DFT results

Ti3Co3GeSi2 in P-62m by PET-OMat-S (machine-learned potential) -> formation energy per atom -0.71 eV atom⁻¹